Calculated properties

Calculations on the neutral point defect Li_i in Ca6GeO8 [Fm-3m] (30-atom cell, from the pure elements) with DFT (PBEsol) (remark: doubtful) yield a formation enthalpy of -0.17 eV. With r2SCAN meta-GGA, we obtain for the neutral point defect Sn_Si (site 5 of 5) in SnSi5C2Ge4 [P1] (24-atom cell, from the pure elements) a formation enthalpy of 0.91 eV. Calculations on the neutral point defect v_Ti (site 1 of 2) in Ti4HfS10 [P-3m1] (45-atom cell, from the pure elements) with SOGGA (remark: doubtful: it includes the strain energy of another functional's geometry) yield a formation enthalpy of 5.46 eV. With DFT (PBEsol), we obtain for the neutral point defect v_P (site 1 of 3) in Ga3In2P5 [C2] (30-atom cell, from the pure elements) a formation enthalpy of 2.84 eV. With vdW-DF, we obtain for a neutral Pb vacancy (next to 5 S) in Pb6S4SeTe [Cm] (36-atom cell, from the pure elements) (remark: doubtful: it includes the strain energy of another functional's geometry) a formation enthalpy of 2.17 eV. With OFR2, we obtain for the neutral point defect In_Hf (6-fold site) in InHf4N3 [P63/mmc] (48-atom cell, from the pure elements) (remark: doubtful: it includes the strain energy of another functional's geometry) a formation enthalpy of 5.30 eV. With r2SCAN meta-GGA, we obtain for the neutral point defect v_Sb in nickel diantimonide (NiSb2) [Pa-3] (24-atom cell, Ni-rich) a formation enthalpy of 1.83 eV. Calculations on the neutral point defect v_Pd (next to 2 Se and 4 Te) in Pd2Te3Se [P21] (24-atom cell, from the pure elements) with r2SCAN+rVV10 (remark: doubtful) yield a formation enthalpy of 0.93 eV.